Q: What does HSE give for AgAl₄Si (No. 141)?
A: The average DOS within approximately ±0.4 eV of the Fermi level is 0.260 states/eV per atom.

Task: estimate the LDA result for AlTi₅ (No. 187) (at 10 GPa).
Answer: volume per atom 15.0 A^3/atom